Task: estimate the RPBE result for the (001) WReAl2Ge2 surface (space group P4mm) (slab: large).
Answer: RPBE ΔE_ads(*Cl) -1.95 eV, E_ads of OH (RPBE) -1.45 eV and RPBE-calculated ΔE_ads(Cl) − ΔE_ads(OH) -0.50 eV

Q: What does RPBE give for the (001) surface of Ti4GaGe3Sb3Te (space group P-4m2)?
A: The RPBE ΔE_ads(*Cl) is 0.44 eV.